Simulation summary

Compound; Symmetry; Functional; Calculated excess of the least direct gap over the band gap by DD-RSH-CAM [eV]
BrCl3Li4; #215; DD-RSH-CAM with spin-orbit coupling; 0.00
chalcopyrite Sb2SiZn; -; DD-RSH-CAM with spin-orbit coupling; 0.24